Simulation summary

a dielectric-dependent hybrid + spin-orbit coupling predicts that BiYO3/Sr0.5Pb0.5HfO3 on Sr0.5Pb0.5HfO3(001) has a hole barrier from the first layer into the second of 0.242 eV, a theoretical first layer's gap of 3.59 eV and a theoretical second layer's gap of 4.27 eV.

r2SCAN+rVV10 predicts that rhombohedral RbIO3 (11-20) with a hexagonal MgB2 (10-11) overlayer has a shortest distance across of 1.32 Å and an interface dipole of -1.57 eV.